First-principles data

YSiGe in P-6m2, P-6m2 ordering, 33% unlike pairs by r2SCAN+SOC => energy per atom referenced to the P6/mmm atomic arrangement 0.824 meV per atom